Calculated properties

beta-Si3N4 (P63/m), Mn on Si's site; DD-RSH-CAM (remark: this method missed its lab check on levels); FWHM at 300 K of the luminescence from electron capture by a centre of charge -1 0.75 eV
clean (0001) surface of ruthenium in comparison with amorphous HfO2 bearing 6.7 OH per square nanometer, initial uptake of HfI4 after the inhibitor acetylacetone (enol) (100 Pa; a full layer wherever it stays), at 10 Pa precursor; transition-state theory on r2SCAN+rVV10 (no better than guessing on published processes) (remark: this method missed its lab check on sticking probabilities; first steps on ideal surfaces, not a film's selectivity; one patch of a glass that a learned potential made; this approach missed its lab check on selectivity; uptake on HfO2 is rough; uptake on Ru(0001) is rough); log10 of the uptake rate ratio of Ru(0001) to HfO2 at 150 °C 13.0; log10 of the uptake rate ratio of Ru(0001) to HfO2 at 250 °C 11.6; log10 of the uptake rate ratio of Ru(0001) to HfO2 at 350 °C 9.9
6.25 cat.% Y + 3.12 cat.% Ce co-doped tetragonal HfO2 (P42/nmc) with compensating O vacancies on 1.56% of O sites, fully relaxed, single Hf29Y2CeO63 SQS; r2SCAN+rVV10; ECN(Y) 7.8; mean bond length of yttrium atoms 2.321 Å; ECN(Hf) 6.6; mean bond length of hafnium atoms 2.134 Å; ECN(Ce) 7.8; mean bond length of cerium atoms 2.319 Å
Ge on S's site in free-standing monolayer 1T-SnS2; HSE06 (remark: the same atoms are lower as another defect; such sites, shapes and spins missed their lab check); spin magnetic moment per supercell, charge state +2 0.0 μ_B; nearest-neighbor Ge–S distance in charge state +2 2.31 Å; Bader charge of the Ge atom in charge state +2 0.60 e; spin magnetic moment per supercell, charge state +1 1 μ_B; nearest-neighbor Ge–S distance in charge state +1 2.33 Å; Bader charge of the Ge atom in charge state +1 0.65 e